compound  symmetry  case  theory  remark  result
Ba4ScBi3O12  Im-3m  neutral barium vacancy, 40-atom cell, μi = μi(pure element)  MACE-MPA-0 (machine-learned potential)  doubtful: the cell's symmetry or starting geometry may have kept it from a lower structure  ΔEf 6.25 eV
U4Re7Si6  Im-3m  neutral U vacancy, 34-atom cell, from the pure elements  PBEsol+SOC  doubtful: it includes the strain energy of another functional's geometry  ΔEf 4.18 eV
Sc3MoO6  R-3  hafnium substitutional on scandium, substituted fraction x = 1/12  r2SCAN  doubtful: two programs disagree under PBEsol  total spin magnetic moment of the cell 11 μB
Ag2SnSiTe4  Fmm2  neutral Te vacancy (site 1 of 2), 32-atom cell  HSE06  -  calculated maximum gap around the Fermi energy 0.840 eV; calculated gap between the highest occupied and lowest unoccupied levels 0.840 eV
ScBN2 (11-20) surface  P3m1  9.1 Å thin film  HLE17  -  IP 3.46 eV
YRh4Ga6  P-6m2  gold substitutional on rhodium (10-fold site), substituted fraction x = 1/12  optPBE-vdW  -  density of states within about 0.4 eV of the Fermi energy 0.422 states/eV per atom
Ta4Se5S3  Cm  -  r2SCAN+D3(BJ)  -  average volume per atom 21.5 Å³ per atom
Co5Si  P4/mmm  -  PBEsol+DMFT  -  calculated VBM–CBM gap 0.00 eV
EuPtGe3 (1 0 0) surface  I4mm  4.4 Å thin film  HSE06  doubtful: it includes the strain energy of another functional's geometry  surface formation energy 0.85 J m-2
FeCoPt  I4mm  (110) surface, 7.6 Å film  PBEsol  -  surface formation energy 2.53 J m-2
SrLa4  I4/mmm  yttrium substitutional on strontium, substituted fraction x = 1/5  PBEsol  -  substitution energy 0.09 eV
Au5Ag2 (0 0 1) surface  C2/c  11.2 Å thin film  r2SCAN  -  calculated VBM–CBM gap 0.00 eV
Cs2PoI6 (1 1 1) surface  Fm-3m  6.8 Å thin film  LAK  -  calculated lowest direct bandgap 2.462 eV
As4S3Te3  Cm  isolated sheet, 1 ML  rev-vdW-DF2  doubtful  CBM depth below vacuum 5.23 eV
Cd2SeTe  Pmn21  -  LDA  -  average volume per atom 30.5 Å³ per atom
VMoAs4  Cm  -  r2SCAN  -  average volume per atom 16.5 Å³ per atom
WPt6Ni  P4/mmm  -  HSE06  -  density of states within about 0.4 eV of the Fermi energy 0.454 states/eV per atom; spin polarization near EF -17.05 %; largest on-site spin moment 1.025 μB
yttrium orthovanadate  I41/amd  tungsten substitutional on yttrium, substituted fraction x = 1/6  MS-PBEl  doubtful  total spin magnetic moment of the cell 2.925 μB
Ta8Pd  I4/mmm  -  PBEsol  -  average volume per atom 17.3 Å³ per atom
In3GaO6  R-3  germanium substitutional on gallium (site 2 of 2), substituted fraction x = 1/4  r2SCAN  doubtful  substitution energy 1.46 eV
HfNAt  Pmmn  isolated sheet, 2L  rVV10  -  IP 5.17 eV
CsScCdBr6  P312  (11-20) surface, 14.0 Å film  HISS  -  calculated VBM–CBM gap 4.74 eV
rock-salt zirconium monocarbide  Fm-3m  molybdenum substitutional on zirconium, substituted fraction x = 1/16  PBEsol  -  density of states within about 0.4 eV of the Fermi energy 0.235 states/eV per atom
Cs4RhO4 (1 0 0) surface  I4/m  12.9 Å thin film  PBEsol  not the ground state  surface formation energy 0.33 J m-2
Sr2Ni4GaGe  P21/m  -  PBEsol  -  density of states within about 0.4 eV of the Fermi energy 0.490 states/eV per atom
Ge5Te6 (1 1 0) surface  C2/m  17.5 Å thin film  r2SCAN  -  mean NN distance 2.718 Å; z_max − z_min of the slab's atomic positions 17.55 Å; smallest interatomic separation 2.584 Å
Nb4Pt5Sn5  P1  nickel substitutional on platinum (7-fold site), substituted fraction x = 1/10  DSH  -  calculated maximum gap around the Fermi energy 0.985 eV; calculated gap between the highest occupied and lowest unoccupied levels 0.985 eV
MgZr4Cu (1 1 0) surface  P4/mmm  8.8 Å thin film  r2SCAN  -  surface formation energy 1.66 J m-2
Zr6MoAg  C2/m  lead substitutional on molybdenum, substituted fraction x = 1/4  vdW-DF-cx  -  density of states within about 0.4 eV of the Fermi energy 1.085 states/eV per atom
Pd4Ag3 (0 0 1) surface  I4/mmm  14.0 Å thin film  PBEsol  -  work function 4.53 eV
K4InBr2Cl3  C2/m  -  PET-OMAD-S (machine-learned potential)  -  ΔEf -1.68 eV per atom
Sr2ZnO3 (0 0 1) surface  C2/c  11.8 Å thin film  HSE06  -  mean NN distance 2.096 Å; z_max − z_min of the slab's atomic positions 10.94 Å; smallest interatomic separation 1.897 Å